First-principles data

Crystal & System & Functional & Remark & BE(O 1s) relative to E$_{vac}$ of the surface prior to adsorption (single-line experimental calibration) [eV] & Binding energy offset of the oxygen 1s photoemission peak from the substrate's own peak [eV] \\
\hline
amorphous SiO2 with 4.1 OH per nm² & surface O atom (bonded to Si, and to C of the adsorbate; accepting an H bond from O; 0.4 Å below the adsorbate-free surface's top heavy atom) beside reacted CH2 (turned into CH3 (with H from the slab, on O)), coverage 0.69 per nm² & HSE06 ΔSCF on r2SCAN+rVV10 geometries & its lab check passed, but had no case like this; one small patch, and a learned potential made the glass; the surface is metastable, as it has a lower form; other products may be lower & 538.64 & 0.47 \\